Pd2Si (space group P-62m), point defect La_Pd, energetically preferred site among the inequivalent ones by optB86b-vdW on r2SCAN geometries (remark: not checked against measurements) → La impurity formation energy, referenced to bulk La and bulk Pd 0.30 eV
an extra La atom in amorphous Ru50Ti50, relaxed from the largest voids, mean over sites by DFT (r2SCAN) (remark: not checked against measurements; a learned potential made the glass) → solution energy relative to bulk La 1.61 eV, dissolution energy at the saddle point of the lowest-barrier hop, relative to bulk La 2.83 eV